First-principles data

compound, symmetry, system, theory, remark, result
Ca2Ir3Sn, R-3m, -, rSCAN, -, N(E) within ~0.2 eV of EF 0.742 states/eV per atom
In4AlN4Sb, R3m, (0001) in-plane biaxial strain of -2%, r2SCAN, -, N(E) within ~0.2 eV of EF 0.147 states/eV per atom; strain energy Es 10.35 meV/atom; average in-plane stress (σxx + σyy)/2 (tensile > 0) -4.809 GPa
ordered Hf1.5Ti0.5BiAs, P3m1, -, optB88-vdW, -, N(E) within ~0.2 eV of EF 0.328 states/eV per atom
BaCrS2, P4/nmm, -, LDA, -, N(E) within ~0.2 eV of EF 0.327 states/eV per atom; spin polarisation near the Fermi level -4.20 %; max. atomic spin moment ms 2.861 μB
Fe2PtPdNi4, Pmm2, -, PBEsol, -, N(E) within ~0.2 eV of EF 0.822 states/eV per atom; spin polarisation near the Fermi level -61.17 %; max. atomic spin moment ms 2.999 μB
ordered Ba0.5Sr0.5In, R3m, -, PBEsol, -, N(E) within ~0.2 eV of EF 0.413 states/eV per atom; average Fermi velocity 2.577 10⁵ m/s; isotropic shear modulus μ (Hill approximation) 12.47 GPa; modulus of elasticity (Hill average) 30.79 GPa; second-order elastic constant C11 42.13 GPa; second-order elastic constant C12 18.46 GPa
NbAu4, R-3m, -, r2SCAN, -, N(E) within ~0.2 eV of EF 0.463 states/eV per atom
ordered Nb3In0.5Ga0.5, Pm-3, -, r2SCAN, doubtful: the cell's symmetry or starting geometry may have kept it from a lower structure, N(E) within ~0.2 eV of EF 1.389 states/eV per atom
BaBi2Se6, P-31m, -, PBEsol, doubtful, N(E) within ~0.2 eV of EF 0.341 states/eV per atom
HgSnBi2, Fm-3m, at 1.5 GPa, WC, doubtful, N(E) within ~0.2 eV of EF 0.653 states/eV per atom; average Fermi velocity 8.262 10⁵ m/s
Mg2ScAs2, P-3m1, -2% biaxial strain in the (10-10) plane, vdW-DF-cx, -, N(E) within ~0.2 eV of EF 0.444 states/eV per atom
Sc4Po3Te, Pm-3m, -, r2SCAN, -, N(E) within ~0.2 eV of EF 0.863 states/eV per atom; isotropic shear modulus μ (Hill approximation) 24.58 GPa; modulus of elasticity (Hill average) 64.88 GPa; second-order elastic constant C11 137.9 GPa; second-order elastic constant C12 21.04 GPa; second-order elastic constant C44 12.54 GPa